Calculated properties

With r2SCAN, we obtain for the recoil ejection of SiCl from the surface of hydrogen-terminated silicon (100)-(2×1) with singly capped dimer atoms and 0.8 × 10¹⁴ cm⁻² of chlorine in place of hydrogen (recoil group: whole SiCl, direction: outward normal, Si-Si bonds to surface: 3, depth of group's Si below highest atom: 1.94 Å, cell: 1.18 nm², temperature: 0 K) (remark: this method missed its lab check on differences between elements' cohesive energies) an unrelaxed binding energy of SiCl (cost of removal as a neutral unit, all atoms fixed) of 6.41 eV.